Computed values

* TiMoPt2Ni2 [Cm, no. 8], (010) slab, 6.8-Å-thick slab: r2SCAN work function Φ 4.49 eV
* V6Ni16Si7 G-phase, antimony-for-silicon substitution (Sb_Si) (site 2 of 2), 1 of 7 replaced: PBE substitutional energy 2.76 eV
* Ge2BiSb3Te8 [Cm, no. 8], 2D form, 1L nanosheet: PBEsol (remark: doubtful) electron affinity χ 4.28 eV
* HfTi2NbN4 [Pmm2, no. 25], neutral niobium-site vacancy (V_Nb), 32-atom simulation cell, with respect to the elemental phases: PET-OMat-S (machine-learned potential) E_f 1.01 eV
* Fe2SbAsS2 [P-1], (010) surface, 10.8 Å film: SCAN (remark: doubtful: it includes the strain energy of another functional's geometry) surface energy 1.18 J m⁻²
* Bi2Sb2Se3Te3 [Pm, no. 6]: PET-OMat-S+D3(BJ) (machine-learned potential) VRH shear modulus G 17.88 GPa, Hill-averaged Young's modulus 45.60 GPa, ν_H 0.275
* TiReSi [P-62m, no. 189], (10-10) slab, 13.7-Å-thick slab: PET-OMat-S (machine-learned potential) surface energy 2.65 J m⁻²
* MnSiSb2 [P3m1, no. 156], (11-20) slab, 6.0-Å-thick slab: PBEsol average DOS within approximately ±0.2 eV of the Fermi level 0.433 states/eV per atom, spin polarization near E_F 37.34 %, highest spin moment of any atom 3.783 Bohr magnetons
* Sr2HfTiO6 [I4/m, no. 87], nitrogen-for-oxygen substitution (N_O) (6-fold site), 1 of 18 replaced: PBE (remark: doubtful) total spin moment per cell 1 Bohr magnetons, highest spin moment of any atom 0.446 Bohr magnetons
* MoSTe [P-3m1, no. 164], 2D form, 3 monolayers: PBE+D3(BJ) (remark: doubtful) ionization potential 3.65 eV
* monoclinic scandium(III) oxide, neutral scandium-site vacancy (V_Sc) (site 3 of 3), supercell size: 45 atoms: r2SCAN total spin moment per cell 3 Bohr magnetons, highest spin moment of any atom 0.593 Bohr magnetons
* CaGa [Cmcm], (100) surface, 7.9 Å film: PBE work function Φ 3.02 eV
* Ruddlesden-Popper Ba2ZrO4 [I4/mmm], (001) surface, 6.7 Å film: HSE06@PBE calculated minimum direct band gap 4.095 eV
* CoCrSi2 [P21, no. 4]: PBEsol average DOS within approximately ±0.2 eV of the Fermi level 0.796 states/eV per atom, spin polarization near E_F -9.96 %, highest spin moment of any atom 0.330 Bohr magnetons
* TaW2CN2 [Amm2]: PBE enthalpy of formation -0.50 eV per atom
* TiCrC2 [R-3m, no. 166], (11-20) slab, 8.8-Å-thick slab: r2SCAN (remark: doubtful: it includes the strain energy of another functional's geometry) surface energy 2.88 J m⁻²